DFT results

r2SCAN ΔSCF on r2SCAN+rVV10 geometries predicts that an F atom (in F2S, which has no bond to the surface; bonded to S; one of 2 alike) of reacted SF4 (split into F2S (with no bond to the surface) and 2 × F (on Si)) on dimerized Si(100) (2×1) fully covered by OH/H pairs, one per dimer, with the OH groups in line along one side of the row (coverage 0.85 per nm²) (remark: its lab check passed, but had no case like this; the surface is metastable, as it has a lower form; other products may be lower; less sure, as electrons probably drifted into a level that the hole pulls down; a charge-transfer final state, so the main line may lie higher) has a F 1s core-level binding energy (CLBE, from the surface's pre-adsorption vacuum level, aligned to one measured peak) of 691.47 eV.